Computed values

Formula & Symmetry & Case & Functional & Remark & Base-10 logarithm of the solid solubility of oxygen at 100 °C in atoms per matrix atom & Base-10 logarithm of the solid solubility of oxygen at 400 °C in atoms per matrix atom & Base-10 logarithm of the solid solubility of oxygen at 800 °C in atoms per matrix atom \\
\hline
WN & Pm$\bar{3}$m & interstitial oxygen (O$_\text{i}$), kick-out configuration with O on the N site, in equilibrium with 1 bar O$_2$, provided no compound precipitates & RPBE on rescaled r²SCAN geometries & not checked against measurements; the lowest interstitial has a host atom off its site, which may take a high barrier to reach; in the undisturbed crystal it would dissolve less, bind to vacancies much more strongly and perhaps move faster; beyond the dilute limit, so only a formal value & 12.7 & 5.1 & 1.6 \\